DFT results

- Mo(CH2CHCH2)4 adsorbed on Mo(110) precovered with 9.1 CO per nm², 1.75 nm² cell: RPBE//rev-vdW-DF2 (remark: the same calculation in rev-vdW-DF2 missed its lab check on clean surfaces; includes a transfer of charge that depends on the cell, and is probably overstated) adsorbate binding energy (negative = attractive) -0.09 eV
- H₂O(ads) on Ir(211) (1.6 CH3C5H4/nm² preadsorbed), supercell area of 1.82 nm²: optB88-vdW//rev-vdW-DF2 (remark: the same calculation in rev-vdW-DF2 missed its lab check on clean surfaces) adsorbate binding energy (negative = attractive) -0.63 eV
- ZrCp(NMe2)3 adsorbed on Ge(100)-(2×1), with one OH and one H on each dimer, and every OH on the same side of the row, molecular adsorption, coverage 0.78 nm⁻²: RPBE-D3//r²SCAN+rVV10 (remark: not checked against measurements; at best metastable, as a reacted form is lower in r2SCAN+rVV10) electronic adsorption energy ΔE_ads, exothermic negative -0.75 eV
- hydroxylated bixbyite Y₂O₃(111) (3.1 bridging OH per nm²) with adsorbed C₂H₄, molecular adsorption, coverage 0.52 nm⁻²: ωB97M-V//r²SCAN+rVV10 (remark: not checked against measurements) electronic adsorption energy ΔE_ads, exothermic negative -0.50 eV